DFT results

Within transition-state theory on rev-vdW-DF2//r²SCAN+rVV10 (no better than guessing on published processes), the initial uptake of tetrakis(tert-butoxo)hafnium after the inhibitor acetic acid (100 Pa; a layer with a one-molecule gap in each cell wherever it stays) on adsorbate-free Cu(111) against non-crystalline Si$_3$N$_4$ with 4.3 NH$_2$ and 4.3 NH per square nanometre (precursor partial pressure 10 Pa) (remark: this method missed its lab check on sticking probabilities; first steps on ideal surfaces, not a film's selectivity; one patch of a glass that a learned potential made; the slab has a lower form; this approach missed its lab check on selectivity; uptake on Cu(111) is rough) is found to have a log10 of the uptake rate ratio of Cu(111) to Si$_3$N$_4$ at 150 °C of 2.3 and a log10 of the uptake rate ratio of Cu(111) to Si$_3$N$_4$ at 250 °C of 2.3.